Computed values

Within GGA-PBEsol, Ti$_{3}$Co$_{3}$SiGe$_{2}$ (P-6) is found to have a density of states within about 0.4 eV of the Fermi energy of 0.752 states/eV per atom and a largest single-site spin moment (m$_{max}$) of 0.001 μ_B.
An ultrathin sheet of 1T-HfS$_{2}$ (P-3m1) (2-layer) was studied in r2SCAN+D3(BJ), where its VBM depth below vacuum equals 6.68 eV.